Compound	Symmetry	Case	Method	Remark	Energy of cleavage [J/m²]
BiSbSeTe₂	R3m, No. 160	2D sheet, 2L	PBE+D3(BJ)	-	0.5
niobium(IV) selenide	P6₃/mmc, No. 194	2D sheet, 4L	PBE+D3(BJ)	doubtful	0.6
1T-platinum(IV) selenide	-	2D sheet, 2L	PBE+D3(BJ)	-	0.7
Bi₂SeTe₂	R3m, No. 160	2D sheet, 2L	PBE+D3(BJ)	-	0.5